Simulation summary

With rev-vdW-DF2, we obtain for InPdZr$_{2}$ (P4/mmm) an E$_{f}$ of -0.49 eV atom⁻¹.
With r2SCAN meta-GGA, we obtain for Ag$_{3}$Mg (I4/mmm) an electronic density of states near the Fermi level (within about 0.2 eV) of 0.272 states/eV per atom, an avg. Fermi velocity v$_{F}$ of 13.62 10⁵ m/s, a Drude plasma energy ħω_p averaged over directions of 8.818 eV, a Drude plasma frequency for light polarized in the basal plane of 8.731 eV, a Drude plasma energy ħω_p along the c axis of 8.991 eV and a (ρλ)_avg over directions of 8.808 10⁻¹⁶ Ω m².
With r2SCAN meta-GGA, we obtain for Mg$_{2}$O$_{6}$ScW (R3) an electronic density of states near the Fermi level (within about 0.4 eV) of 0.553 states/eV per atom.
With r2SCAN meta-GGA, we obtain for NiV$_{4}$ (C2/m) (+1.5% biaxial strain in the (001) plane) an average volume per atom of 12.8 Å3/atom.
With BEEF-vdW, we obtain for Cd$_{2}$HgS$_{2}$SnTe$_{2}$ (Cm) an electronic density of states near the Fermi level (within about 0.4 eV) of 0.146 states/eV per atom.
With HSE06 hybrid DFT, we obtain for AgNiPtTa (I-4m2) a theoretical band gap of 0.00 eV.
Calculations on B$_{2}$Ir$_{3}$Y (P6/mmm) with HSE06 hybrid DFT (remark: without LO-TO splitting) yield a highest optical phonon frequency at Γ of 643 cm^-1.
Calculations on FeTl3 (P42/mnm) with r2SCAN meta-GGA (remark: without LO-TO splitting) yield a highest optical phonon frequency at Γ of 219 cm^-1.
With LDA+U, we obtain for CsErS2 (R-3m) (-2.4% biaxial strain in the (0001) plane) a maximum site-projected spin moment of 2.921 Bohr magnetons.
With rVV10, we obtain for HfTe$_{4}$Ti (P2/m) (at 3 GPa) an electronic density of states near the Fermi level (within about 0.2 eV) of 0.393 states/eV per atom.
Calculations on AuBr$_{2}$ClK$_{4}$ (P2/m) with HSE06 hybrid DFT yield a theoretical band gap of 3.81 eV.
With DFT (PBEsol), we obtain for Al$_{2}$P$_{4}$SnZn (I-42m) an electron effective mass m* of 0.40 m_0.
Calculations on Pt$_{2}$Ru$_{4}$TaW (I4/mmm) with optPBE-vdW yield an electronic density of states near the Fermi level (within about 0.2 eV) of 0.609 states/eV per atom, a Voigt–Reuss–Hill shear modulus of 173.1 GPa, a Hill Young's modulus E$_{H}$ of 432.7 GPa, a second-order elastic constant C$_{11}$ of 528.5 GPa, a second-order elastic constant C$_{12}$ of 120.1 GPa and a second-order elastic constant C$_{13}$ of 217.1 GPa.
Calculations on C$_{8}$Y (P6/mmm) with RPA@r2SCAN yield an E$_{f}$ of 0.02 eV atom⁻¹.
With r2SCAN meta-GGA, we obtain for GaGeRh$_{2}$ (Fm-3m) a mass per unit volume of 10.42 g/cm^3, an average nearest-neighbor distance of 2.622 angstrom, a cell parameter a of 6.055 angstrom and an average of the 8 shortest interatomic distances from the Rh site of 2.622 angstrom.
Calculations on CaF$_{8}$Hg$_{3}$ (Pm-3m) with r2SCAN meta-GGA yield an average volume per atom of 14.2 Å3/atom.
Calculations on Nb$_{3}$O$_{8}$W (Pm-3m) (+2.4% uniaxial strain along [111], other dimensions held) with HSE06 hybrid DFT (remark: without LO-TO splitting) yield a highest optical phonon frequency at Γ of 610 cm^-1.
Calculations on InS$_{3}$Sn (P-31m) with GW (G0W0 from HSE06) yield a theoretical smallest direct gap of 2.158 eV.
Calculations on BGa$_{2}$Ir$_{3}$ (Pmm2) with HSE06 hybrid DFT yield a theoretical band gap of 0.00 eV.
With DFT-LDA, we obtain for NiAs-type scandium monotelluride (-1% biaxial strain in the (11-20) plane) an electronic density of states near the Fermi level (within about 0.2 eV) of 0.773 states/eV per atom, an E$_{strained}$ − E$_{unstrained}$ of 1.998 meV per atom and an average in-plane stress (σ$_{xx}$ + σ$_{yy}$)/2 (tensile > 0) of -1.334 GPa.
With MACE-MPA-0 (machine-learned potential), we obtain for Ba4ZnCd3Sn4 (Imm2) an average volume per atom of 34.3 Å3/atom.
Calculations on A15 trivanadium silicide (Pm-3n) (-3% uniaxial strain along [110]) with DFT-LDA yield an electronic density of states near the Fermi level (within about 0.2 eV) of 1.268 states/eV per atom, an E$_{strained}$ − E$_{unstrained}$ of 2.670 meV per atom and a uniaxial stress σ (positive in tension) of -4.902 GPa.
Calculations on NaS$_{2}$Y (P2/m) with r2SCAN meta-GGA yield a highest Γ-point phonon frequency of the simulation cell of 297.2 cm^-1.
Calculations on Ca$_{3}$Se$_{4}$Sn (Cmmm) with TASK yield a theoretical smallest direct gap of 2.826 eV.